Computed values

Q: What does DFT-HSE06 give for a molybdenum interstitial in m-hafnium(IV) oxide (charge -1, spin 1/2, about C1 symmetry, nucleus: Hf with 7 O at 2.04 to 2.25 Å, 5.28 Å from the atom with the most spin) (remark: hardly checked against measurements for such a metal; the isotropic part lacks core polarization)?
A: The hafnium-177 hyperfine interaction tensor eigenvalue closest to zero is 5.27 MHz, the intermediate-magnitude principal value of the ¹⁷⁷Hf hyperfine tensor is 5.46 MHz and the ¹⁷⁷Hf principal hyperfine coupling constant (largest in magnitude) is 7.27 MHz.